DFT results

Compound; Symmetry; System; Functional; Hole eff. mass (directional harmonic avg.) [m_0]
MgZnSe2; Cmmm, orthorhombic; 1/1 superlattice; GGA-PBEsol; 0.614